Computed values

Formula, System, Method, Minimum Sc–O(H2O) bond distance [Å], Length of the longest scandium–water bond [Å]
aqueous [Sc(H2O)7]³⁺, "capped octahedral, singlet", B3LYP-D4/C-PCM with no outer waters, 2.160, 2.212